First-principles data

[PBEsol] ScIn2GaO6 in R3, uniaxially strained by +2% along [1-100], zero transverse strain (remark: doubtful): hole mass (harmonic mean over directions) = 1.973 m_e